Simulation summary

HSE06 ΔSCF on r2SCAN+rVV10 geometries run on hydroxylated w-ZnO(0001) with a bridging OH coverage of 5.6 nm⁻², surface Zn atom (bonded to 3 O, and to Cl of the adsorbate; 1.3 Å below the adsorbate-free surface's top heavy atom) beside intact adsorbed MoO2Cl2, areal coverage of 0.92 per square nanometer (remark: its lab check passed, but had no case like this; the slab has an unscreened polarization field; partly dissociated, with a bond stretched by over 18%; the slab's own field lowers the top's lines by roughly 0.2 eV against the substrate's; a bond of the surface opens) finished: Zn 2p3/2 core-level shift with respect to the substrate line = 0.42 eV
r2SCAN ΔSCF on r2SCAN+rVV10 geometries run on gaseous diisopropylzinc (Zn(iPr)2), Zn atom (bonded to 2 C), isolated molecule (remark: its lab check passed, but lacked some of these elements) finished: core-level Zn 2p3/2 binding-energy shift (relative to Zn bonded to 2 C in gaseous ZnMe2) = -0.44 eV, initial-state part of the Zn 2p3/2 shift (relative to Zn bonded to 2 C in gaseous ZnMe2) = -0.04 eV, final-state (screening) part of the Zn 2p3/2 shift (relative to Zn bonded to 2 C in gaseous ZnMe2) = -0.40 eV
HSE06 ΔSCF on r2SCAN+rVV10 geometries run on bare amorphous InGaZnO4, surface Zn atom (bonded to 3 O, and to N of the adsorbate; 1.5 Å below the adsorbate-free surface's top heavy atom) beside intact adsorbed Zr(NMe2)4, coverage 0.86 per nm² (remark: its lab check passed, but had no case like this; one small patch, and a learned potential made the glass; partly dissociated, with a bond stretched by over 18%) finished: Zn 2p3/2 core-level shift with respect to the substrate line = 0.30 eV
r2SCAN ΔSCF on r2SCAN+rVV10 geometries run on α-cristobalite SiO2(101) surface with 4.9 single silanol groups per nm², Zn atom (in C6H18HfN3OZn; bonded to O and N, and to 2 O of the surface) of the adsorbed product of the step Zn-O-H* + Hf(NMe2)4 → Zn-O-Hf(NMe2)3* + HNMe2 (earlier: ZnMe2 binds at O-H and loses Me as CH4, then H2O replaces the grafted group's Me with OH, releasing CH4), areal coverage of 0.61 per square nanometer (remark: not checked against measurements; the product may have lower forms) finished: core-level Zn 2p3/2 binding-energy shift (relative to Zn bonded to 2 C in gaseous ZnMe2) = -1.26 eV, initial-state part of the Zn 2p3/2 shift (relative to Zn bonded to 2 C in gaseous ZnMe2) = -0.59 eV, final-state (screening) part of the Zn 2p3/2 shift (relative to Zn bonded to 2 C in gaseous ZnMe2) = -0.67 eV